Computed values

At the LAK on r²SCAN geometries level, a Ga atom (bonded to 4 O; 3.91 Å from the defect) at an O vacancy holding one H (charge -1; as H on metal; the missing O was bonded to 1 In, 2 Ga and 1 Zn; nearest metals Ga at 2.0 Å, Zn at 2.0 Å, Ga at 2.2 Å, In at 2.4 Å and Zn at 3.3 Å) in amorphous-phase InGaZnO4 (remark: such values missed their lab check; a learned potential made the glass; it may ionize in a larger cell; metals trap two of the electrons, and in HSE06 such forms are almost never as stable as charge +1) shows a ⁷¹Ga C_Q of 19.1 MHz.